DFT results

Compound  Space group  Case  Method  Remark  Result
hexagonal niobium molybdenum selenide (NbMoSe4)  P-6m2  -  r2SCAN+rVV10  -  near-Fermi-level density of states (DOS, window half-width ≈ 0.2 eV) 0.457 states/eV per atom
Fe3AlSi  Pm-3m  -  LDA  doubtful  near-Fermi-level density of states (DOS, window half-width ≈ 0.2 eV) 0.657 states/eV per atom; electron spin polarization in an energy window around E_F -20.68 %
C15 ZrNi2  -  -  AM05  -  near-Fermi-level density of states (DOS, window half-width ≈ 0.2 eV) 1.023 states/eV per atom
rhombohedral HfZrCN  R3m  (0001)-plane biaxial strain: -1%  PW91  doubtful: the k-mesh, or the interpolation on it, may be too coarse  near-Fermi-level density of states (DOS, window half-width ≈ 0.2 eV) 0.244 states/eV per atom; average electron speed at the Fermi level 8.399 10⁵ m/s
cubic ruthenium mercury carbide (Ru3HgC)  Pm-3m  uniaxial strain ∥ [110]: -3%, transverse dimensions constant  rev-vdW-DF2  -  near-Fermi-level density of states (DOS, window half-width ≈ 0.2 eV) 1.303 states/eV per atom; E_strain 16.54 meV/atom; axial stress under uniaxial loading (tensile positive) -13.47 GPa
tetragonal TiHfCN  P4/mmm  biaxially strained by +2% in the (001) plane, cell otherwise fixed  MS2  -  near-Fermi-level density of states (DOS, window half-width ≈ 0.2 eV) 0.280 states/eV per atom; average electron speed at the Fermi level 7.029 10⁵ m/s; E_strain 18.10 meV/atom; mean biaxial stress (tension positive) 12.98 GPa
AlB2-type VB2  P6/mmm  -  PBEsol  -  near-Fermi-level density of states (DOS, window half-width ≈ 0.2 eV) 0.391 states/eV per atom; average electron speed at the Fermi level 5.065 10⁵ m/s
rock-salt ZrN  -  uniaxial [001] strain of +1.5%  rev-vdW-DF2  -  near-Fermi-level density of states (DOS, window half-width ≈ 0.2 eV) 0.339 states/eV per atom; average electron speed at the Fermi level 10.01 10⁵ m/s; E_strain 4.243 meV/atom; axial stress under uniaxial loading (tensile positive) 7.095 GPa
cubic Mo-Ni-Al compound MoNiAl2  Fm-3m  -  PBEsol  -  near-Fermi-level density of states (DOS, window half-width ≈ 0.2 eV) 0.812 states/eV per atom; average electron speed at the Fermi level 4.119 10⁵ m/s
MnOBr  -  2D sheet  r2SCAN  -  near-Fermi-level density of states (DOS, window half-width ≈ 0.2 eV) 0.340 states/eV per atom; electron spin polarization in an energy window around E_F 100 %; maximum local spin moment 3.880 μ_B
C11b NbSi2  -  (001)-plane biaxial strain: +1%  LDA  -  near-Fermi-level density of states (DOS, window half-width ≈ 0.2 eV) 0.325 states/eV per atom; average electron speed at the Fermi level 6.596 10⁵ m/s; E_strain 3.041 meV/atom; mean biaxial stress (tension positive) 3.643 GPa
NiAl2  P-3m1  -  r2SCAN  -  near-Fermi-level density of states (DOS, window half-width ≈ 0.2 eV) 0.361 states/eV per atom; average electron speed at the Fermi level 6.588 10⁵ m/s
Pd3Au3Sn2  R-3m  on the lattice of Co3Au3Sn2  PBEsol  -  near-Fermi-level density of states (DOS, window half-width ≈ 0.2 eV) 0.309 states/eV per atom
Hf3Zr2N5  C2/m  -2% uniaxial strain along [100]  PBE  -  near-Fermi-level density of states (DOS, window half-width ≈ 0.2 eV) 0.326 states/eV per atom; E_strain 4.655 meV/atom; axial stress under uniaxial loading (tensile positive) -6.338 GPa
orthorhombic In2Sb2PAs3  Pmm2  using the In2Al2PAs3 cell parameters  PBEsol  -  near-Fermi-level density of states (DOS, window half-width ≈ 0.2 eV) 0.425 states/eV per atom
orthorhombic Nb-Al compound NbAl  Cmmm  -  WC  -  near-Fermi-level density of states (DOS, window half-width ≈ 0.2 eV) 0.463 states/eV per atom
hexagonal hafnium nitride (HfN)  P63/mmc  NiAs-type starting geometry  PBE  -  near-Fermi-level density of states (DOS, window half-width ≈ 0.2 eV) 0.366 states/eV per atom; average electron speed at the Fermi level 5.539 10⁵ m/s
tetragonal Ru-Ni-Al compound RuNiAl2  P4/mmm  -  PBE  -  near-Fermi-level density of states (DOS, window half-width ≈ 0.2 eV) 0.356 states/eV per atom; average electron speed at the Fermi level 5.248 10⁵ m/s
cubic thallium titanium fluoride (Tl3TiF6)  Fm-3m  -  PBE  -  near-Fermi-level density of states (DOS, window half-width ≈ 0.2 eV) 0.756 states/eV per atom; electron spin polarization in an energy window around E_F 78.07 %; maximum local spin moment 0.483 μ_B
SnWS2Se2  P2/m  at 4 GPa  optB88-vdW  -  near-Fermi-level density of states (DOS, window half-width ≈ 0.2 eV) 0.404 states/eV per atom
HfMoCN  P3m1  -  LDA  -  near-Fermi-level density of states (DOS, window half-width ≈ 0.2 eV) 0.693 states/eV per atom; average electron speed at the Fermi level 3.125 10⁵ m/s
rhombohedral Ru-Ni compound RuNi  R-3m  -  PBE  -  near-Fermi-level density of states (DOS, window half-width ≈ 0.2 eV) 1.406 states/eV per atom
rock-salt YSe  -  -  rSCAN  -  near-Fermi-level density of states (DOS, window half-width ≈ 0.2 eV) 0.494 states/eV per atom; average electron speed at the Fermi level 8.557 10⁵ m/s
AuCu3-type ScGa3  -  -  r2SCAN+rVV10  -  near-Fermi-level density of states (DOS, window half-width ≈ 0.2 eV) 0.394 states/eV per atom; average electron speed at the Fermi level 7.120 10⁵ m/s; Hill-averaged shear modulus G_H 45.76 GPa; E_VRH 116.6 GPa; elastic constant C11 155.4 GPa; elastic constant C12 51.45 GPa
δ-ZrH2  -  -  PBE  -  near-Fermi-level density of states (DOS, window half-width ≈ 0.2 eV) 0.466 states/eV per atom; average electron speed at the Fermi level 2.573 10⁵ m/s
trigonal gallium vanadium carbide (GaVC2)  P3m1  -  RPBE  -  near-Fermi-level density of states (DOS, window half-width ≈ 0.2 eV) 0.281 states/eV per atom
orthorhombic rhodium iridium oxide (RhIrO4)  Cmmm  [100], [001] shear strain component = +2.25%  r2SCAN  -  near-Fermi-level density of states (DOS, window half-width ≈ 0.2 eV) 0.514 states/eV per atom; E_strain 2.073 meV/atom; shear stress τ 2.781 GPa
tetragonal copper bromide (CuBr2)  P4/mmm  -  LDA  doubtful  near-Fermi-level density of states (DOS, window half-width ≈ 0.2 eV) 0.585 states/eV per atom
tetragonal Ti-Pd-Zn compound Ti2PdZn  P4/mmm  (001)-plane biaxial strain: -1%  PBE  -  near-Fermi-level density of states (DOS, window half-width ≈ 0.2 eV) 1.038 states/eV per atom; average electron speed at the Fermi level 2.622 10⁵ m/s
orthorhombic Sb2Al2P3As  Amm2  using the Ga2Al2P3As cell parameters  revPBE+D3(BJ)  -  near-Fermi-level density of states (DOS, window half-width ≈ 0.2 eV) 0.364 states/eV per atom
orthorhombic tantalum titanium silicide (TaTi3Si4)  Pmmm  (100)-plane biaxial strain: +0.5%  PBE  -  near-Fermi-level density of states (DOS, window half-width ≈ 0.2 eV) 0.620 states/eV per atom; E_strain 0.428 meV/atom; mean biaxial stress (tension positive) 1.029 GPa
rhombohedral TiV2Si2C5  R3m  using the TiMo2Si2C5 cell parameters  vdW-DF2  -  near-Fermi-level density of states (DOS, window half-width ≈ 0.2 eV) 0.535 states/eV per atom; electron spin polarization in an energy window around E_F 15.53 %; maximum local spin moment 0.453 μ_B